formula	symmetry	case	theory	remark	result
MgRh2Zn	Fm-3m	on the lattice of MgRh2Si	PBEsol	-	EPC constant λ 0.231; electron mean free path at 300 K 13.86 nm
ordered Cd0.75Zn0.25S0.75Se0.25	P3m1, No. 156	-	MACE-MPA-0 (machine-learned potential)	-	formation energy per atom -0.7 eV atom⁻¹
Y2RuPtZn	Imm2, No. 44	-	PET-OMat-S (machine-learned potential)	-	lowest optical-branch frequency at the BZ center (negative for an imaginary mode) 101.3 cm^-1
Ba3CaTe4	Cmmm	-	SevenNet-0 (machine-learned potential)	-	formation energy per atom -1.8 eV atom⁻¹
Cs3Ag2AuCl6	C2/m, No. 12	-	BEEF-vdW	-	calculated minimum direct band gap 3.349 eV
BePb3S4	I-42m, No. 121	-	r2SCAN	-	calculated band-gap energy 0.5 eV
ordered MoTe0.25S0.25Se1.5	Cm, No. 8	-	r²SCAN+D3(BJ)	-	mean interatomic distance between sulfur and its 3 nearest neighbouring atoms 2.414 Å; mean interatomic distance between tellurium and its 3 nearest neighbouring atoms 2.699 Å
AgAuSn	R-3m, No. 166	-	r2SCAN	-	D(E) averaged from about 0.2 eV below to about 0.2 eV above EF 0.295 states/eV per atom; Drude plasma energy ħω_p averaged over directions 5.632 eV; bare in-plane plasma frequency ωp,ab 6.114 eV; ħω_p,c 4.516 eV; directionally averaged resistivity–mean free path product 15.30 10⁻¹⁶ Ω m²; (ρλ)_ab 13.09 10⁻¹⁶ Ω m²
Sr2AsCl	R-3m, No. 166	-	r2SCAN	-	low-frequency dielectric constant 13
La3LuS4TeSe	P1, No. 1	-	HSE06	-	mass density 4.698 g cm⁻³; ⟨dNN⟩ 2.802 Å; cell length a 6.967 Å; b-axis lattice constant 6.978 Å; lattice parameter c 7.753 Å; mean interatomic distance between lutetium and its 6 nearest neighbouring atoms 2.813 Å
SrZn3O4	Pm-3m, No. 221	-	MACE-MPA-0 (machine-learned potential)	without LO-TO splitting	highest optical phonon frequency at Γ 558 cm^-1
BaRhAl4Si2	P4/mmm, No. 123	-	PBEsol	-	V/N 19 Å³ per atom